Computed values

At the r2SCAN level, Fe2CoNi3 (P2/m, monoclinic) shows a magnetic moment per atom of 1.65 μB per atom. According to EV93, MnNbO3 (R-3, rhombohedral) has a magnetic moment per atom of 0.80 μB per atom. At the SCAN0 level, CsCrSb2S7 (C2, monoclinic) (moments aligned ↑↑↓) shows a magnetic moment per atom of 0.09 μB per atom. According to optB88-vdW, UCd (P4/mmm, tetragonal) has a magnetic moment per atom of 0.77 μB per atom. At the BEEF-vdW level, Mn3Co (P-4m2) shows a magnetic moment per atom of 0.00 μB per atom. According to r2SCAN, CoInGe (P4/nmm, tetragonal) has a magnetic moment per atom of 0.24 μB per atom. According to HSE06, IrNi8 (I4/mmm) has a magnetic moment per atom of 0.98 μB per atom. At the r2SCAN level, FeIrNiGa (F-43m) shows a magnetic moment per atom of 1.00 μB per atom.